Calculated properties

## orthorhombic intermetallic TaPtAl2 (space group No. 65)
MS2 results
density of states within about 0.4 eV of the Fermi level: 0.447 states/eV per atom

## orthorhombic intermetallic MgCd3In2Bi2 (space group No. 69)
hybrid DFT (HSE06) results
density of states within about 0.4 eV of the Fermi level: 0.352 states/eV per atom

## monoclinic La6AsP3Se2 (space group No. 5), +1.6% isotropic strain within the (100) plane
HISS+SOC results
density of states within about 0.4 eV of the Fermi level: 0.271 states/eV per atom
energy relative to the unstrained cell: 5.828 meV/atom
mean in-plane stress, positive in tension: 2.050 GPa

## NiAuSn2 (space group P-3m1)
LDA (VWN) results
density of states within about 0.4 eV of the Fermi level: 0.466 states/eV per atom

## trigonal SnGeSi4 (space group No. 156)
PBEsol+SOC results
density of states within about 0.4 eV of the Fermi level: 0.098 states/eV per atom

## Ba8SbAs3 (space group Amm2)
DFT (r2SCAN) results
density of states within about 0.4 eV of the Fermi level: 0.559 states/eV per atom
highest zone-centre vibration of the computed cell: 130.8 cm⁻¹
energy of mixing from Ba2As and Ba2Sb in the I4/mmm structure: 8.186 meV/atom

## monoclinic magnesium hafnium nitride (MgHf2N) (space group No. 12)
DFT-PBEsol results
density of states within about 0.4 eV of the Fermi level: 0.544 states/eV per atom
highest zone-centre vibration of the computed cell: 542.7 cm⁻¹

## orthorhombic intermetallic VNi5 (space group No. 65)
N12 results
density of states within about 0.4 eV of the Fermi level: 1.115 states/eV per atom

## Pt5Au4 (space group I4/mmm)
DFT (LDA) results
density of states within about 0.4 eV of the Fermi level: 0.945 states/eV per atom

## orthorhombic intermetallic SrCaRh4Sn4 (space group No. 65)
DFT (r2SCAN) results
density of states within about 0.4 eV of the Fermi level: 0.421 states/eV per atom
highest zone-centre vibration of the computed cell: 228.4 cm⁻¹
energy of mixing from SrRh2Sn2 and CaRh2Sn2 in the I4/mmm structure: 1.961 meV/atom

## tetragonal intermetallic ZrTi2CuCd2 (space group No. 139)
DFT (r2SCAN) results
density of states within about 0.4 eV of the Fermi level: 0.763 states/eV per atom
spin polarisation near the Fermi level: 13.53 %
largest spin moment on one atom: 1.145 μB

## θ-manganese mononitride, +1.6% isotropic strain within the (001) plane
WC results
density of states within about 0.4 eV of the Fermi level: 0.431 states/eV per atom
largest spin moment on one atom: 3.121 μB
experiment: unstrained MnN (θ, tetragonally distorted rocksalt, I4/mmm): ordered moment = 3.3 μB (for Mn, 298 K, neutron powder diffraction)